{"formula": "hafnium iron nickel silicide (HfFeNiSi₂)", "sg": "I4̄m2", "xc": "DFT-PBEsol", "E_form [eV atom⁻¹]": -0.76}
{"formula": "manganese nickel phosphide (MnNi₅P)", "sg": "P4/mmm", "xc": "DFT-r2SCAN", "E_form [eV atom⁻¹]": -0.35}
{"formula": "AgSn2Sb3", "sg": "Cc", "xc": "PET-OMat-S (machine-learned potential)", "E_form [eV atom⁻¹]": 0.04}
{"formula": "Ta₃Ga intermetallic", "sg": "P4/mmm", "xc": "RPA@r2SCAN", "E_form [eV atom⁻¹]": -0.19}
{"formula": "AlTe", "sg": "Fmm2", "xc": "optPBE-vdW", "E_form [eV atom⁻¹]": -0.45}
{"formula": "Ge₃S₂Se", "sg": "C2/c", "xc": "r2SCAN+rVV10", "E_form [eV atom⁻¹]": -0.20}
{"formula": "calcium gold boride (CaAu₃B)", "sg": "P6̄m2", "xc": "vdW-DF-C09", "E_form [eV atom⁻¹]": -0.06}
{"formula": "iron zinc silicide (Fe₆ZnSi)", "sg": "P4/mmm", "xc": "rMS-RPBEl", "E_form [eV atom⁻¹]": -0.12}
{"formula": "YNi3Ga2", "sg": "Cmmm", "xc": "PET-OMat-S (machine-learned potential)", "E_form [eV atom⁻¹]": -0.54}
{"formula": "CaSbN", "sg": "P2₁/m", "xc": "DFT-HSE06", "E_form [eV atom⁻¹]": -0.54}
{"formula": "Co2PdNi3As3", "sg": "Amm2", "xc": "PET-OMat-S (machine-learned potential)", "E_form [eV atom⁻¹]": -0.21}
{"formula": "In₄PN₂Sb", "sg": "Pm", "xc": "PET-OMAD-S (machine-learned potential)", "E_form [eV atom⁻¹]": 0.07}
{"formula": "potassium magnesium bismuth oxide (K₃Mg₂BiO₆)", "sg": "C2/m", "xc": "DFT-HSE06", "E_form [eV atom⁻¹]": -1.73}
{"formula": "magnesium zinc tungsten oxide (MgZn₃W₄O₁₆)", "sg": "P2", "xc": "DFT (LDA)", "remark": "doubtful: it includes the strain energy of another functional's geometry", "E_form [eV atom⁻¹]": -2.41}
{"formula": "NbZr₂ intermetallic", "sg": "P6/mmm", "xc": "r2SCAN+D3(BJ)-ATM", "E_form [eV atom⁻¹]": 0.17}
{"formula": "cadmium zinc oxide (CdZn₃O₄)", "sg": "Pmm2", "xc": "DFT-PBEsol", "E_form [eV atom⁻¹]": -1.33}
{"formula": "Ba₂LaSbO₆", "sg": "C2/m", "xc": "DFT (LDA)", "remark": "doubtful: it includes the strain energy of another functional's geometry", "E_form [eV atom⁻¹]": -2.94}
{"formula": "RaBaSrSe3", "sg": "C2/m", "xc": "PET-MAD-S 1.6 (machine-learned potential)", "E_form [eV atom⁻¹]": -2.32}
{"formula": "ZnCu6Si", "sg": "P-6m2", "xc": "r2SCAN+rVV10", "remark": "doubtful: it includes the strain energy of another functional's geometry", "E_form [eV atom⁻¹]": -0.08}
{"formula": "KMg2Cd2P3", "sg": "R-3m", "xc": "PET-OMat-S (machine-learned potential)", "E_form [eV atom⁻¹]": -0.45}
{"formula": "NiCu₅Sn₂ intermetallic", "sg": "Amm2", "xc": "vdW-DF-cx", "remark": "doubtful: it includes the strain energy of another functional's geometry", "E_form [eV atom⁻¹]": -0.01}
{"formula": "ZrWSn₂Se₃S₅", "sg": "P1", "xc": "DFT-PBEsol", "E_form [eV atom⁻¹]": -0.64}
{"formula": "Cs2Be2Br3Cl3", "sg": "P1", "xc": "PET-OMat-S (machine-learned potential)", "E_form [eV atom⁻¹]": -1.73}
{"formula": "AgInS2", "sg": "Pmn21", "xc": "DFT-PBEsol", "E_form [eV atom⁻¹]": -0.37}
{"formula": "Sn₅Ge₄Pb₃", "sg": "P3m1", "xc": "WC", "remark": "doubtful: it includes the strain energy of another functional's geometry", "E_form [eV atom⁻¹]": 0.17}
{"formula": "NbSn₃S₇Se", "sg": "P3m1", "xc": "TPSS", "remark": "doubtful: it includes the strain energy of another functional's geometry", "E_form [eV atom⁻¹]": -0.52}
{"formula": "ruthenium germanide (Ru₅Ge)", "sg": "P3̄m1", "xc": "DFT (LDA)", "E_form [eV atom⁻¹]": 0.24}
{"formula": "barium palladium platinum hydride (Ba₂PdPtH₈)", "sg": "C2/m", "xc": "DFT-HSE06", "E_form [eV atom⁻¹]": -0.58}
{"formula": "Sn₂Pb₂S₃Se", "sg": "Pmmm", "xc": "DFT (LDA)", "E_form [eV atom⁻¹]": -0.55}
{"formula": "SrCaCdGa intermetallic", "sg": "F4̄3m", "xc": "DFT (LDA)", "E_form [eV atom⁻¹]": -0.38}
{"formula": "InGa₃N₃As", "sg": "P3m1", "xc": "DFT-HSE06", "E_form [eV atom⁻¹]": -0.11}
{"formula": "PtCuAl intermetallic", "sg": "Imm2", "xc": "DFT-PBEsol", "E_form [eV atom⁻¹]": -0.61}